First-principles data

At the DFT-HSE06 level, substitutional Zn on the Sn site in freestanding 1T-SnSe2 monolayer (remark: one charge is never the lowest in HSE06 (negative U); a charge is only barely stable; such values missed their lab check) shows a (2-/-) CTL above the VBM of 1.36 eV, a (2-/-) CTL below the CBM of 0.16 eV and a (-1/-2) charge transition level relative to the vacuum level of -5.21 eV.